Simulation summary

## Ta2Co in I4/mcm, -3% biaxial strain in the (001) plane, other dimensions held
HSE06 results
remark: without LO-TO splitting
highest optical phonon frequency at Γ: 347 cm-1